HSE12s gives the (11-20) surface of CaScPt2Ga2 (P-3m1) (8.7 Å film) (remark: doubtful: it includes the strain energy of another functional's geometry) a surface energy of 1.37 J/m².
GGA-PBEsol predicts that the (110) surface of Zn3S2Se (Cmc21) (7.6 Å film) has a surface energy of 0.43 J/m².
r2SCAN meta-GGA predicts that the (11-20) surface of HgZn2S3 (P3m1) (5.8 Å film) has a surface energy of 0.41 J/m².
optB86b-vdW gives the (110) surface of GaAl2P3 (Cmc21) (7.6 Å film) (remark: doubtful: it includes the strain energy of another functional's geometry) a surface energy of 0.99 J/m².
PET-OMat-S (machine-learned potential) predicts that a (100)-oriented surface of AuNiPdTi (I-4m2) (t_film = 11.5 Å) has a surface energy of 1.82 J/m².
HSE06 hybrid DFT predicts that a (11-20)-oriented surface of BiAuPd4Mg2 (R-3m) (t_film = 9.1 Å) (remark: doubtful: it includes the strain energy of another functional's geometry) has a surface energy of 0.88 J/m².
r2SCAN meta-GGA predicts that a (110)-oriented surface of Ga4Co3Mn (P4/mmm) (t_film = 7.9 Å) has a surface energy of 1.41 J/m².
r2SCAN meta-GGA predicts that the (001) surface of BaNCOI (Pnma) (11.8 Å film) has a surface energy of 0.33 J/m².
r2SCAN meta-GGA gives a (110)-oriented surface of ZnIrCrTi (F-43m) (t_film = 4.3 Å) (remark: doubtful) a surface energy of 2.14 J/m².
GGA-PBEsol predicts that the (110) surface of MgZrRhIn (F-43m) (7.0 Å film) has a surface energy of 1.50 J/m².
GGA-PBEsol predicts that a (100)-oriented surface of WHf2Si2 (P4/mbm) (t_film = 13.2 Å) has a surface energy of 2.80 J/m².
SevenNet-0 (machine-learned potential) predicts that a (111)-oriented surface of PuGe3 (Pm-3m) (t_film = 4.8 Å) (remark: not the ground state) has a surface energy of 0.60 J/m².
BLYP gives a (100)-oriented surface of AgNaN2O4 (Fdd2) (t_film = 9.6 Å) (remark: doubtful: it includes the strain energy of another functional's geometry) a surface energy of 0.10 J/m².
r2SCAN+rVV10 gives the (11-20) surface of Ru2PtNiAl4 (R-3m) (4.2 Å film) a surface energy of 2.40 J/m².
SevenNet-0 (machine-learned potential) predicts that a (11-20)-oriented surface of GaInNAs (P3m1) (t_film = 3.8 Å) has a surface energy of 0.34 J/m².
optPBE-vdW predicts that the (11-20) surface of Zr2AlN (R-3m) (9.6 Å film) (remark: doubtful: it includes the strain energy of another functional's geometry) has a surface energy of 1.89 J/m².